Simulation summary

* CaAg2GeSe4 in Pmn21: r2SCAN+SOC r2SCAN Eg w/ SOC 1.32 eV